Calculated properties

(-111)-oriented monoclinic HfO2 after surface hydroxylation (2.3 × 10¹⁴ terminal and 2.3 × 10¹⁴ bridging OH groups/cm²), Cl atom (in Cl5W; bonded to W; Cl-W 2.32 Å; one of 2 alike) of reacted WCl6 (split into Cl5W (on Hf and O) and Cl (on Hf)), adsorption density 0.76 nm⁻²
functional: r2SCAN ΔSCF on r2SCAN+rVV10 geometries
remark: not checked against measurements; other products may be lower; less sure, as electrons probably drifted into a level that the hole pulls down
Cl 2p3/2 core-level shift (CLS) from the line of Cl bound to W in gas-phase WCl6: -1.91 eV
electronic relaxation part of the chlorine 2p3/2 XPS shift, referenced to Cl attached to W in WCl6 vapour: -0.87 eV

4H-SiC substrate with its polar faces covered by nitrided SiO2, C atom (bonded to 3 Si at 1.85 to 1.88 Å; 0.0 Å from the defect's centre; 1.0 Å into the 4H-SiC from the interface at the C face (000-1) of 4H-SiC) at a C dangling bond (backed by three Si) (charge 0; spin moment 1 μB; 1.0 Å into the 4H-SiC from the interface at the C face (000-1) of 4H-SiC) in a stack
functional: HSE06
remark: one small model of the interface
q_IAO(C) in the ground state: -0.81 e

SiH2Cl2(a) → SiH2Cl(a) + Cl(a) on Si-terminated t-WSi2(112) predosed to a coverage of 6.4 Br atoms/nm², slab area 1.24 × 10⁻¹⁴ cm² per cell
functional: r2SCAN+rVV10//rev-vdW-DF2
remark: the same calculation in rev-vdW-DF2 missed its lab check on clean surfaces' barriers; the surface itself rearranges; the layer rearranges into a higher form than its reference, and a lower one may exist; the layer has a lower arrangement that the search missed
reverse reaction barrier with respect to separately adsorbed products: 2.05 eV

F/W(110) with 14.2 F per nm² added to the bare surface, one impact of a neutral 25 eV Ar atom, along the surface normal, aimed 0.1 Å off the outermost atom (F), line of flight 0.08 Å from F located 1.6 Å above the top and 1.37 Å from W at the top, substrate at 0 K, depths positive below the host's highest atom, negative above
functional: r2SCAN molecular dynamics
remark: one trajectory, not a mean
instantaneous depth of the bombarding particle 1.2 fs into the trajectory: -4.80 Å
instantaneous depth of the bombarding particle 7.1 fs into the trajectory: -4.15 Å
instantaneous depth of the bombarding particle 13 fs into the trajectory: -3.51 Å
instantaneous depth of the bombarding particle 20.5 fs into the trajectory: -2.83 Å
instantaneous depth of the bombarding particle 21.8 fs into the trajectory: -2.74 Å
instantaneous depth of the bombarding particle 48.7 fs into the trajectory: -2.34 Å

cubic diamond (carbon), B-B pair (B_C–B_C), charge -1, spin 1/2, about D3d symmetry, nucleus: B with 3 C at 1.56 Å and 1 B at 1.77 Å, part of the defect and with the most spin, mean of 2 alike
functional: r2SCAN on HSE06 geometries
remark: in a test radical the isotropic part was over 25% off the all-electron value
isotropic ¹¹B hyperfine coupling constant: 49.8 MHz
¹¹B anisotropic hyperfine constant b (A∥ = a + 2b): 30.0 MHz

S substituting for Mo at the coincidence interface of tetragonal MoSi2(110) with β-Si3N4(0001), one solute per 0.53 nm² of interface, lattice-matched at 3:1 surface cells with a 29.9° twist, mismatch strain of 3.1% and 2.8% taken up by Si3N4
functional: RPBE
remark: the same calculation in r2SCAN missed its lab check; an idealized interface, with no sites tried inside the Si3N4; the fracture surfaces are metastable; includes a transfer of charge that parted faces wouldn't have
Δ(2γ_int) per solute atom in the Rice-Wang model, solute on the Si3N4 fracture surface (negative = embrittling): 0.32 eV

otherwise hydrogen-terminated Ge(110) surface, band of the symmetric B-H stretch of BH2 bonded to Ge (one mode per cell) at the reacting site after the step BH3(g) → BH2* + H* (at two bonded surface atoms (bare Ge and bare Ge)), computational cell 1.4 nm² in area
functional: rev-vdW-DF2
remark: the product may have lower forms
band position (harmonic approximation): 2515 cm^-1

ZrB2 (space group P6/mmm), Cr migration by the interstitial mechanism
functional: PBEsol on r2SCAN geometries
remark: not checked against measurements; may not be converged with the cell's size
solution energy at the highest saddle point, relative to bulk Cr: 10.44 eV